Calculated properties

Task: estimate the DFT (PBEsol) result for Tl5Sb4Bi (Cm, No. 8) (keeping the In5Sb4Bi lattice).
Answer: average nearest-neighbor distance 2.831 Å and ⟨d_NN⟩ (Tl site, 4-fold coordination) 2.843 Å